Simulation summary

crystal, space group, theory, Poisson's ratio (Hill average), longitudinal speed of sound in a polycrystal [km/s], transverse speed of sound in a polycrystal [km/s], elastic Debye temperature [K]
TlCaF3, Pm-3m, r2SCAN meta-GGA, 0.302, 4.087, 2.175, 278.0
inverse perovskite La3InO, -, GGA-PBEsol, 0.268, 4.192, 2.362, 267.0